First-principles data

* MoVS4 (P-6m2): MS2 N(E) within ~0.4 eV of E_F 0.171 states/eV per atom, spin polarization near the Fermi level -33.74 %, maximum site-projected spin moment 0.856 Bohr magnetons
* Li2TaSbO6 (11-20) surface (R-3), 7.8 Å thick: PBE CBM depth below vacuum 5.11 eV
* Ti2CrN3 (Immm): PBEsol formation energy -1.50 eV/atom
* carborundum (R-3m), substitutional Ga on the Si site, doped with 3.85% gallium: r2SCAN (remark: doubtful: the cell isn't fully relaxed) computed largest E_g near the Fermi energy 0.512 eV, computed electronic gap between occupied and empty levels 0.000 eV [observed: undoped SiC (α (mainly 6H), P63mc): band gap 2.86 eV (298 K)]